Simulation summary

According to r2SCAN, a B–Be defect pair (B_{Ga}–Be_{i}) in gallium nitride (GaN) (charge 0, C1 but nearly Cs symmetry, local vibrational mode: the 10th highest of 13, in a phonon gap) has a share of the mode's kinetic energy (on a Ga 2.09 Å from the defect's Be) of 0.02.